Simulation summary

When an N atom (bonded to 3 Si at 1.67 to 1.75 Å; bonded to the added Si; 6.4 Å into the amorphous Si3N4 from the other interface) at interstitial Si (charge +2; 6.8 Å into the amorphous Si3N4 from the interface) in a stack of SiO₂-on-Si₃N₄ structure is calculated with PBEsol ΔSCF on HSE06 geometries (remark: atoms' shifts narrowly missed their lab check; one small model of the interface; includes a wider rearrangement of the stack; a bond of the stack has broken), the final-state (screening) part of the N 1s shift (relative to the mean line inside the amorphous Si3N4 without the defect) is 0.12 eV.